Simulation summary

According to r2SCAN with HSE06 band edges, a film of TiGe2 on InGaAs2 (001) (remark: this method failed a lab check: a barrier's change between two contacts on one III–V crystal; this method failed a lab check: a barrier's change between two nitrides or other such compounds on Si or Ge) has an n-SBH of -0.17 eV.
At the r2SCAN+rVV10 with HSE06 band edges level, monolayer BiOCl on 1T-TaS2 (remark: this method failed a lab check: a barrier's change between two contacts, against spectra) shows an n-SBH of 0.528 eV.
According to r2SCAN+rVV10 with HSE06 band edges, a film of LaMg2 (100) (Fd-3m) on BiSe2 (10-1) (C2/m) (remark: this method failed a lab check: a barrier's change between two metals on one substrate) has an n-SBH of 0.11 eV and a p-SBH of 0.60 eV.
According to r2SCAN with HSE06 band edges, a film of Mo on AlGaAs2 (110) (remark: this method failed a lab check: a barrier's change between two contacts on one III–V crystal; this method failed a lab check: a barrier's change between two nitrides or other such compounds on Si or Ge) has an n-SBH of 0.74 eV.
According to r2SCAN+rVV10 with HSE06 band edges, P63/mmc Ti2GaC(0001) on P63/mmc K3Bi(0001) (remark: this method failed a lab check: a barrier's change between two metals on one substrate) has an n-SBH of -0.22 eV and a p-SBH of 0.28 eV.
At the r2SCAN with HSE06 band edges level, a film of W on β-Ga2O3 (100) (remark: this method failed its lab check) shows an n-SBH of 0.67 eV. Measurements on W on Ga2O3 (β) find a Schottky barrier for electrons of 0.91 eV (n-type, doping 5-8E18 per cm3, e-beam evaporated contact, ideality factor 1.40, I-V).
According to r2SCAN+rVV10 with HSE06 band edges, the Pt (001)–LiTaO3 (11−20) interface has an n-SBH of 2.01 eV.
According to r2SCAN+rVV10 with HSE06 band edges, a film of Co (0001) (P63/mmc) on BP (111)B (F-43m) (remark: this method failed a lab check: a barrier's change between two metals on one substrate) has an n-SBH of 0.82 eV and a p-SBH of 1.13 eV.
According to r2SCAN+rVV10 with HSE06 band edges, a film of PtTe2 (0001) (P-3m1) on PbS (100) (Fm-3m) (remark: this method failed a lab check: a barrier's change between two metals on one substrate) has an n-SBH of 0.19 eV and a p-SBH of 0.11 eV.
According to r2SCAN+rVV10 with HSE06 band edges, a film of Ti3AlC (100) (Pm-3m) on CsPbCl3 (100) (Pm-3m) (remark: this method failed a lab check: a barrier's change between two metals on one substrate) has an n-SBH of 0.08 eV.
According to r2SCAN+rVV10 with HSE06 band edges, 1L BiOI on a NbC (100) electrode (remark: this method failed a lab check: a barrier's change between two contacts, against spectra) has an n-SBH of -0.669 eV.
According to r2SCAN+rVV10 with HSE06 band edges, Cu(111) on Si3N4(10−10) (α-silicon nitride structure) has an n-SBH of 4.23 eV.
At the r2SCAN+rVV10 with HSE06 band edges level, Fm-3m LaMg3(110) on R3c BiAlO3(11-20) (remark: this method failed a lab check: a barrier's change between two metals on one substrate) shows an n-SBH of 0.25 eV and a p-SBH of 3.30 eV.
At the r2SCAN+rVV10 with HSE06 band edges level, P63/mmc CuS(0001) on I41/a CaWO4(112) (remark: this method failed a lab check: a barrier's change between two metals on one substrate) shows an n-SBH of 1.90 eV and a p-SBH of 3.68 eV.
According to r2SCAN+rVV10 with HSE06 band edges, a film of TaN (10-10) (P-62m) on BeF2 (10-10) (P3121) (remark: this method failed a lab check: a barrier's change between two metals on one substrate) has an n-SBH of 2.82 eV and a p-SBH of 8.25 eV.
According to r2SCAN with hybrid band edges, amorphous Ti0.7Ta0.3O1.56N0.39 on 4H-SiC (remark: a learned potential made the glass; this method failed a lab check: barrier for electrons) has a conduction-band edge of Ti0.7Ta0.3O1.56N0.39 above that of 4H-SiC of -0.422 eV.